Simulation summary

DFT (PBEsol) predicts that PuIn₃ in P4/mmm ((001) plane strained biaxially by +2.4%, remaining dimensions unchanged) (remark: not the ground state) has an average distance from each atom to its closest neighbor of 3.278 Å, a shortest In–X distance (X in the first shell) of 3.278 Å and a largest In–ligand distance in the first coordination shell of 3.312 Å. DFT (PBEsol) predicts that MnCoPd₂ in C2/m (with the lattice vectors of MnCoNi₂) (remark: doubtful) has an average distance from each atom to its closest neighbor of 2.456 Å and a mean distance d_avg of the 12 nearest atoms from the Pd site of 2.479 Å. DFT (PBEsol) gives Ag₂ZnBr₄ in Aem2 (with the lattice vectors of Ag₂ZnCl₄) an average distance from each atom to its closest neighbor of 2.470 Å and a mean first-shell distance at the Br site of 2.482 Å. r2SCAN meta-GGA gives RbLaAs in Imm2 (with the lattice vectors of KLaAs) an average distance from each atom to its closest neighbor of 3.106 Å and a mean first-shell distance at the Rb site of 3.608 Å. r2SCAN+D3(BJ) gives C₇H₄I₂Se in P2₁/m (with the lattice vectors of C₇H₄Br₂Se) an average distance from each atom to its closest neighbor of 1.348 Å and a mean first-shell distance at the I site of 2.099 Å. r2SCAN meta-GGA gives Ba₂CoCuN in P4/mmm (with the lattice vectors of Ba₂CoAuN) an average distance from each atom to its closest neighbor of 2.532 Å and a mean distance d_avg of the 10 nearest atoms from the Cu site of 3.407 Å. r2SCAN meta-GGA gives NbRu in Pm-3m (on the lattice of VRu) an average distance from each atom to its closest neighbor of 2.590 Å and a mean distance d_avg of the 8 nearest atoms from the Nb site of 2.590 Å. r2SCAN+D3(BJ) predicts that 1T-HfTe₂ (+1.6% strain along [112̄0], no Poisson relaxation) has an average distance from each atom to its closest neighbor of 2.877 Å, a shortest Te–X distance (X in the first shell) of 2.877 Å and a largest Te–ligand distance in the first coordination shell of 2.888 Å.